crystal; symmetry; method; V/N [Å³/atom]
trigonal ZrTaSiSn; P3m1, #156; OFR2; 20